Computed values

crystal, system, theory, remark, transition-state energy relative to the separated reactants [eV], barrier height measured from the adsorbed state [eV], "inhibitor-induced shift in transition-state energy (inhibited minus uninhibited surface, each at its best site) [eV]", ΔE_rxn (separated reactants → adsorbed products) [eV], net reaction energy with reactants and products at infinite separation [eV]
amorphous SiO2 with 4.1 OH per nm², "reaction O-H* + HfCpCl3 → O-HfCl3* + CpH (HfCpCl3 = trichloro(cyclopentadienyl)hafnium) at a full inhibitor layer of bis(dimethylamino)dimethylsilane (bound by SiMe2(NMe2)2 + H* → SiC4H12N* + C2H7N; 2.1 per nm²), less one molecule per cell,, 1.45 nm² cell", HSE06-D3(BJ)//r2SCAN+rVV10, not checked against measurements; one patch of a glass that a learned potential made; the reference layer relaxed to a lower form; the slab has a lower form, 0.78, 1.63, 0.77, 0.06, -0.05